Computed values

crystal	space group	case	method	remark	result
Y3ScIn4	P4/mmm	(110) surface, 12.9 Å film	r2SCAN meta-GGA	-	density of states within about 0.2 eV of the Fermi energy 0.706 states/eV per atom
Nb5Mo4Cu intermetallic	P4/mmm, tetragonal	(110) surface, slab thickness = 9.1 Å	DFT (PBEsol)	-	density of states within about 0.2 eV of the Fermi energy 1.008 states/eV per atom
Ir2Rh intermetallic	P4/mmm, tetragonal	-	r2SCAN meta-GGA	-	density of states within about 0.2 eV of the Fermi energy 1.014 states/eV per atom
LiYbPb intermetallic	-	(11-20)-oriented film, ~10 Å thick, outermost Li replaced by Ag	DFT (PBEsol)	doubtful	density of states within about 0.2 eV of the Fermi energy 3.514 states/eV per atom
La2Pt2Au intermetallic	P4/mbm, tetragonal	-	DFT (PBEsol)	doubtful	density of states within about 0.2 eV of the Fermi energy 0.508 states/eV per atom
MgNi2In	P63/mmc	(10-10) surface, 11.1 Å film	DFT-LDA	-	density of states within about 0.2 eV of the Fermi energy 0.698 states/eV per atom
YPdBi2 intermetallic	P4/nmm, tetragonal	(100) surface, slab thickness = 6.9 Å	DFT (PBEsol)	doubtful	density of states within about 0.2 eV of the Fermi energy 0.703 states/eV per atom
VIrGa intermetallic	-	(10-10)-oriented film, slab thickness of about 12 Å, surface indexed in the ordered cell	DFT (PBEsol)	-	density of states within about 0.2 eV of the Fermi energy 0.856 states/eV per atom
Pt3Sb2	Ibam	(110) surface, 22.3 Å film	DFT (PBEsol)	-	density of states within about 0.2 eV of the Fermi energy 0.360 states/eV per atom
Mg2Ir3Sb	-	(10-10) film, about 8 Å thick (on the ordered crystal's own axes)	HSEsol	-	density of states within about 0.2 eV of the Fermi energy 0.464 states/eV per atom
MnFe3Co2 intermetallic	Cmmm, orthorhombic	(100) surface, slab thickness = 7.9 Å	r2SCAN meta-GGA	-	density of states within about 0.2 eV of the Fermi energy 0.636 states/eV per atom; DOS spin polarization near EF -58.46 %; highest spin magnetic moment among all atomic sites 3.857 Bohr magnetons
Y5Ir4In intermetallic	P4/mmm, tetragonal	(110) surface, slab thickness = 4.7 Å	HSE06 hybrid DFT	doubtful	density of states within about 0.2 eV of the Fermi energy 0.365 states/eV per atom
ScZr5N6 (scandium zirconium nitride)	C2/m, monoclinic	(010) surface, slab thickness = 14.5 Å	DFT (PBEsol)	doubtful	density of states within about 0.2 eV of the Fermi energy 0.320 states/eV per atom
TiPtAuCu intermetallic	I-4m2, tetragonal	(100) surface, slab thickness = 7.8 Å	DFT (PBEsol)	-	density of states within about 0.2 eV of the Fermi energy 0.943 states/eV per atom
NbW4 intermetallic	C2/m, monoclinic	(100) surface, slab thickness = 6.5 Å	HSE06 hybrid DFT	-	density of states within about 0.2 eV of the Fermi energy 0.773 states/eV per atom
MnPt3Cu intermetallic	Cmcm, orthorhombic	(001) surface, slab thickness = 7.7 Å	HSE12s	not the ground state	density of states within about 0.2 eV of the Fermi energy 0.327 states/eV per atom; DOS spin polarization near EF -0.21 %; highest spin magnetic moment among all atomic sites 4.631 Bohr magnetons
ordered BaSn0.5Ge0.5	Amm2, orthorhombic	(010) surface, slab thickness = 5.2 Å	DFT (PBEsol)	-	density of states within about 0.2 eV of the Fermi energy 0.443 states/eV per atom
Y3ScAl4 intermetallic	P4/mmm, tetragonal	-	mBEEF	-	density of states within about 0.2 eV of the Fermi energy 0.313 states/eV per atom
Ti4CrPd3	P4/mmm	-	GAM	-	density of states within about 0.2 eV of the Fermi energy 1.204 states/eV per atom
TaW6 intermetallic	I4/mmm, tetragonal	-	HSE06 hybrid DFT	-	density of states within about 0.2 eV of the Fermi energy 0.289 states/eV per atom
PdSnSe2 (palladium tin selenide)	-	(11-20)-oriented film, thickness ≈ 8 Å, indices referred to the ordered cell, Fe substituted for the outermost Sn	DFT (PBEsol)	-	density of states within about 0.2 eV of the Fermi energy 0.540 states/eV per atom; DOS spin polarization near EF 9.82 %; highest spin magnetic moment among all atomic sites 2.583 Bohr magnetons
YbNi4P2 (ytterbium nickel phosphide)	P4_2/mnm, tetragonal	(001) surface, slab thickness = 7.1 Å	r2SCAN meta-GGA	doubtful	density of states within about 0.2 eV of the Fermi energy 1.232 states/eV per atom
WB2	R-3m	(10-11) surface, 12.3 Å film	r2SCAN meta-GGA	-	density of states within about 0.2 eV of the Fermi energy 0.280 states/eV per atom
MnCoAlB2	Amm2	(010) surface, 10.1 Å film	HSE06 hybrid DFT	-	density of states within about 0.2 eV of the Fermi energy 0.293 states/eV per atom